{"formula": "H interstitial defect near the SiO₂–GaN(11̄00) interface", "case": "0.1 Å from interface 1 in a-SiO₂, bonded to 1 O for q = +1 and to 1 Si for q = -1", "xc": "HSE", "remark": "one site in one model; a metastable level; the H stays a proton, with its electrons on the stack's own atoms; this method missed its lab check; includes rebonding", "vertical level above valence band of GaN (charge -1 to 0) [eV]": 1.05, "relaxation energy after the vertical transition (charge -1 to 0) [eV]": 1.41, "mass-weighted displacement ΔQ between the charge states (0/-1) [amu^½ Å]": 2.9}